{"compound": "SrAgAl₂", "space_group": "R3m, No. 160", "method": "DFT-r2SCAN", "real part of the relative permittivity at 633 nm": -2.8, "ε″(633 nm)": 10}
{"compound": "Ca₂Ni", "space_group": "C2/m, No. 12", "method": "r2SCAN+rVV10", "real part of the relative permittivity at 633 nm": -5.7, "ε″(633 nm)": 13}
{"compound": "AgNTe₂", "space_group": "Cmmm, No. 65", "method": "r2SCAN+rVV10", "real part of the relative permittivity at 633 nm": -4.8, "ε″(633 nm)": 3.3}
{"compound": "ScMgZn2", "space_group": "Fm-3m", "method": "DFT-r2SCAN", "real part of the relative permittivity at 633 nm": -2.7, "ε″(633 nm)": 12}
{"compound": "YMgPd₂", "space_group": "Fm-3m, No. 225", "method": "DFT-r2SCAN", "real part of the relative permittivity at 633 nm": -4.5, "ε″(633 nm)": 4.6}
{"compound": "Ca₂ZnSn", "space_group": "P2₁/m, No. 11", "method": "DFT-r2SCAN", "real part of the relative permittivity at 633 nm": -4.1, "ε″(633 nm)": 21}
{"compound": "Pd₄Cu₃Au₂", "space_group": "C2/m, No. 12", "method": "DFT-r2SCAN", "real part of the relative permittivity at 633 nm": -8.6, "ε″(633 nm)": 17}
{"compound": "LaRuPF", "space_group": "P4/nmm, No. 129", "method": "DFT-r2SCAN", "real part of the relative permittivity at 633 nm": 12, "ε″(633 nm)": 14}
{"compound": "Cu₅ZnGe", "space_group": "C2/c, No. 15", "method": "DFT-r2SCAN", "real part of the relative permittivity at 633 nm": -11, "ε″(633 nm)": 13}
{"compound": "BaCa₂MgAg₄", "space_group": "R-3m, No. 166", "method": "DFT-r2SCAN", "real part of the relative permittivity at 633 nm": -12, "ε″(633 nm)": 15}
{"compound": "Zr4C3N", "space_group": "R-3m", "method": "DFT-r2SCAN", "real part of the relative permittivity at 633 nm": 8.1, "ε″(633 nm)": 6.5}
{"compound": "CaNiGe", "space_group": "P2₁/c, No. 14", "method": "DFT-r2SCAN", "real part of the relative permittivity at 633 nm": -2.5, "ε″(633 nm)": 17}